We ran scalar-relativistic CCSD(T) on an isolated pair of neutral Y and Hg atoms (lowest electronic state found, relative to the separate atoms) (remark: not checked against measurements) and found that its interatomic potential at 3 Å is -0.073 eV.

We ran scalar-relativistic LDA on the cobalt–technetium neutral-atom pair in isolation (lowest state found, referenced to the free atoms) (remark: not checked against measurements) and found that its interatomic potential at 0.25 Å is 11701.1 eV, its interatomic potential at 0.3 Å is 7506.8 eV, its interatomic potential at 0.35 Å is 5029.5 eV, its interatomic potential at 0.4 Å is 3495.3 eV, its interatomic potential at 0.45 Å is 2487.7 eV and its interatomic potential at 0.5 Å is 1819.1 eV.